Computed values

La1 Nb1 S4 (space group I-4m2) was studied in MACE-MPA-0 (machine-learned potential), where its V/N equals 29 Å³ per atom. Au3 In2 (space group C2/m) was studied in r2SCAN+rVV10, where its average DOS within approximately ±0.2 eV of the Fermi level equals 0.306 states/eV per atom. Within MACE-MPA-0 (machine-learned potential), Co1 Pd1 (space group R-3m) (-2.25% equibiaxial strain in (0001)) (remark: not the ground state) is found to have a strain energy per atom of 17.80 meV atom⁻¹ and a mean in-plane stress (negative in compression) of -10.06 GPa. Within revPBE, Co5 Cu3 (space group Fmm2) (remark: doubtful: it includes the strain energy of another functional's geometry) is found to have an enthalpy of formation of 0.2 eV per atom. Ca1 Sb2 Zr1 (space group R-3m) was studied in GGA-PBEsol, where its average DOS within approximately ±0.2 eV of the Fermi level equals 0.254 states/eV per atom and its average electron speed at the Fermi level equals 5.863 10⁵ m/s. Within rigid-ion Morse (force field), SnSiO4 (space group Pc) (+1% biaxial strain in the (001) plane) (remark: doubtful: it relaxed to a cell whose proportions differ from the given one's by over 8%) is found to have a strain energy per atom of 2.333 meV atom⁻¹ and a mean in-plane stress (negative in compression) of 2.248 GPa. CsNaSnF6 (space group P3m1) was studied in DFT-LDA, where its electron effective mass m* equals 0.60 m_0. Within DFT-LDA, C5 Si4 Sn3 (space group P3m1) is found to have an average DOS within approximately ±0.4 eV of the Fermi level of 0.277 states/eV per atom. Within GGA-PBEsol, Y2MnFePb2 (space group P-4m2) is found to have a total density of states (TDOS) at E_F of 0.962 states/eV per atom, a degree of spin polarisation around E_F of -41.11 % and a largest local spin magnetic moment μ_spin of 3.406 μ_B. ordered RbCl0.8I0.2 (space group P4/mmm) was studied in SCAN, where its calculated E_gap equals 4.4 eV. Within r2SCAN+D3(BJ), a sheet of SnCdSe2 (+3% uniaxial strain along a shortest lattice vector) is found to have a direction-averaged hole mass m_h (harmonic mean) of 0.705 m_0, a strain energy per atom of 4.245 meV atom⁻¹ and a uniaxial membrane stress (negative in compression) of 0.814 N/m. Ir1 O4 Ti1 (space group P2_1/c) (uniaxial [001] strain of -1%) was studied in GGA-PBEsol, where its V/N equals 10 Å³ per atom. A freestanding sheet of Bi2S3 (bismuth sulfide) was studied in optB88-vdW, where its CBM depth below vacuum equals 5.5 eV. Within GGA-PBEsol, ordered Cd0.5Hg0.5BeS2 (space group P3m1) (under uniaxial strain of +1.5% in the [0001] direction, other dimensions fixed) (remark: without LO-TO splitting) is found to have a highest phonon wavenumber at q = 0 (without LO–TO splitting) of 599 cm^-1. Within r2SCAN+rVV10, As1 B4 Ga2 N5 (space group Cm) is found to have an enthalpy of formation of -0.7 eV per atom. Within r2SCAN+D3(BJ)-ATM, Ir1 O4 Ta1 (space group P2_1/c) (under 15 GPa) is found to have an electron effective mass m* of 0.84 m_0. Within GGA-PBEsol, Ag3Sb (space group Pmm2) is found to have a frequency of the lowest Γ-point optical mode (negative values denote imaginary frequencies) of 59.35 cm^-1. Within SCAN, ordered CuGa0.5Al0.5O2 (space group P-3m1) (+1.2% equibiaxial strain in (0001)) is found to have a calculated direct band gap of 2.554 eV. As1 In3 P2 (space group Imm2) was studied in GGA-PBEsol, where its shear modulus (VRH average) equals 30.32 GPa, its modulus of elasticity (Hill average) equals 78.33 GPa, its polycrystalline Poisson's ratio ν (Hill average) equals 0.292, its calculated Vickers hardness (empirical relation) equals 4.578 GPa and its speed of sound (longitudinal, polycrystalline) equals 4.513 km/s. Within DFT-LDA, Br1 Ga1 Mn1 Se2 (space group P2/m) (remark: not the ground state) is found to have an enthalpy of formation of -0.3 eV per atom. Within SevenNet-0 (machine-learned potential), O1 Sn6 (space group P-31m) is found to have an enthalpy of formation of -0.2 eV per atom. perovskite SrTaNO2 (space group I4/mcm) (+4.5% biaxial strain in the (100) plane) was studied in r2SCAN meta-GGA, where its V/N equals 14 Å³ per atom. Within rev-vdW-DF2, ordered Sn2.5Ge0.5C2 (space group R3m) is found to have an enthalpy of formation of 1.0 eV per atom. ordered Zn0.5Hg0.5Se0.75Te0.25 (space group Pm) was studied in r2SCAN meta-GGA, where its V/N equals 27 Å³ per atom.